First-principles data

DFT (r2SCAN) gives the (100) surface of MgZr2O5 (Cmcm) (ending in MgZr2O5 over MgZr2O5) a Δz of surface Mg (positive away from the slab center) of -0.20 angstrom and a Δz of surface Zr (positive away from the slab center) of -0.07 angstrom. DFT (r2SCAN) predicts that CsOH·2H2O(100) (Pca2_1) (OH termination above H and OH) has a Δz of surface O (positive away from the slab center) of -0.35 angstrom and a Δz of surface H (positive away from the slab center) of -0.32 angstrom. DFT (r2SCAN) predicts that the (10-10) surface of PdAuBi2 (P-3m1) (ending in Bi over PdAu) has a Δz of surface Bi (positive away from the slab center) of -0.20 angstrom. r2SCAN+rVV10 predicts that BiIn3Te(10-1) (P2_1/m) (In termination above In and Bi) has a Δz of surface In (positive away from the slab center) of -0.14 angstrom. DFT (r2SCAN) predicts that BaGeMg(100) (P4/nmm) (BaGeMg termination above BaGeMg) has a Δz of surface Ba (positive away from the slab center) of 0.05 angstrom, a Δz of surface Mg (positive away from the slab center) of -0.08 angstrom and a Δz of surface Ge (positive away from the slab center) of -0.26 angstrom. DFT (r2SCAN) predicts that EuSiZn(10-10) (P6_3/mmc) (half a layer of Eu termination above ZnSi) has a Δz of surface Eu (positive away from the slab center) of 0.10 angstrom. DFT (r2SCAN) predicts that the (111) surface of L12 HfAl3 (Pm-3m) (ending in HfAl3 over HfAl3) has a Δz of surface Hf (positive away from the slab center) of -0.11 angstrom and a Δz of surface Al (positive away from the slab center) of 0.19 angstrom. DFT (r2SCAN) predicts that Ba3CrN3(10-11) (P6_3/m) (Ba termination above Ba and N) has a Δz of surface Ba (positive away from the slab center) of -0.15 angstrom. DFT (r2SCAN) predicts that the (10-12) surface of HfCuGa (P63/mmc) (ending in CuGa over 2 Hf) has a Δz of surface Cu (positive away from the slab center) of -0.37 angstrom and a Δz of surface Ga (positive away from the slab center) of -0.14 angstrom. DFT (r2SCAN) gives Fe2Sc3Si3(100) (Cmcm) (Fe2Sc3Si3 termination above Fe2Sc3Si3) a Δz of surface Fe (positive away from the slab center) of -0.02 angstrom. r2SCAN+rVV10 gives the (110) surface of Rb2PtI6 (Fm-3m) (ending in 2 I over Rb2PtI2) a Δz of surface I (positive away from the slab center) of -0.06 angstrom. r2SCAN+U gives the (010) surface of HfV2O6 (C2/m) (ending in HfV2O6 over HfV2O6) a Δz of surface V (positive away from the slab center) of -0.03 angstrom and a Δz of surface Hf (positive away from the slab center) of -0.28 angstrom. DFT (r2SCAN) predicts that Ag2Ca(001) (Imma) (Ca termination above 2 Ag) has a Δz of surface Ca (positive away from the slab center) of -0.28 angstrom. r2SCAN+rVV10 predicts that F4ORe(20-1) (C2/c) (F termination above OF) has a Δz of surface F (positive away from the slab center) of 0.04 angstrom. DFT (r2SCAN) gives STa6(001) (P-1) (TaS termination above Ta) a Δz of surface Ta (positive away from the slab center) of -0.26 angstrom and a Δz of surface S (positive away from the slab center) of 0.13 angstrom. r2SCAN+U gives the (010) surface of Y2MnCrO6 (P21/c) (ending in 2 O over Y, pattern: 1 of 2 that end so) a Δz of surface O (positive away from the slab center) of -0.21 angstrom. DFT (r2SCAN) predicts that NiAs-type SbTi(10-12) (Sb termination above 2 Ti) has a Δz of surface Sb (positive away from the slab center) of 0.12 angstrom. DFT (r2SCAN) gives As2Be2Ca(10-12) (P-3m1) (As termination above Be) a Δz of surface As (positive away from the slab center) of 0.01 angstrom. DFT (r2SCAN) predicts that kappa-Hf9Mo4Si(10-11) (half a layer of Mo termination above Hf) has a Δz of surface Mo (positive away from the slab center) of -0.14 angstrom. r2SCAN+rVV10 gives BiCl6Tl3(110) (P4_2/m) (half a layer of Tl termination above Cl) a Δz of surface Tl (positive away from the slab center) of -0.26 angstrom. DFT (r2SCAN) gives C4GaV8(114) (C2/m) (C4GaV8 termination above C4GaV8) a Δz of surface C (positive away from the slab center) of 0.07 angstrom and a Δz of surface Ga (positive away from the slab center) of -0.16 angstrom. DFT (r2SCAN) predicts that rutile-type O2Rh(101) (O termination above Rh) has a Δz of surface O (positive away from the slab center) of -0.07 angstrom. DFT (r2SCAN) gives B6Ta5(131) (Cmmm) (B termination above TaB) a Δz of surface B (positive away from the slab center) of -0.06 angstrom. DFT (r2SCAN) predicts that NiPt(001) (C2/m) (Ni termination above Pt) has a Δz of surface Ni (positive away from the slab center) of -0.16 angstrom. DFT (r2SCAN) predicts that Ti3P-type Nb3Si(001) (P4_2/n) (Nb (out of NbSi) termination above Si (out of NbSi) and Nb) has a Δz of surface Nb (positive away from the slab center) of -0.33 angstrom. DFT (r2SCAN) predicts that the (0001) surface of Cu2Al3 (P-3m1) (ending in Al over Cu) has a Δz of surface Al (positive away from the slab center) of 0.00 angstrom. DFT (r2SCAN) gives F6IrMg(10-11) (R-3) (half a layer of Mg termination above F) a Δz of surface Mg (positive away from the slab center) of -1.29 angstrom. r2SCAN+U gives Nb2NiO9Sr3(0001) (P-3m1) (half a layer of Ni termination above SrO3) a Δz of surface Ni (positive away from the slab center) of -0.47 angstrom. DFT (r2SCAN) gives AlCo2Zr(110) (Fm-3m) (AlCo2Zr termination above AlCo2Zr) a Δz of surface Zr (positive away from the slab center) of 0.07 angstrom, a Δz of surface Al (positive away from the slab center) of -0.05 angstrom and a Δz of surface Co (positive away from the slab center) of -0.10 angstrom. DFT (r2SCAN) gives P2Rh3(001) (P-4m2) (Rh termination above P) a Δz of surface Rh (positive away from the slab center) of -0.06 angstrom. DFT (r2SCAN) predicts that C3Cr2Sm2(001) (C2/m) (Sm termination above C) has a Δz of surface Sm (positive away from the slab center) of -0.06 angstrom. r2SCAN+rVV10 gives SrTeO3·H2O(010) (P2_1/c) (O termination above Te) a Δz of surface O (positive away from the slab center) of 0.05 angstrom.